1. cluster of 4 Mn atoms on the bare NiAl(110) surface, unreacted with the surface: RPBE (remark: the same calculation in r2SCAN+rVV10 missed its lab check) relative energy of the upright or heaped isomer with respect to the flat-lying isomer 0.70 eV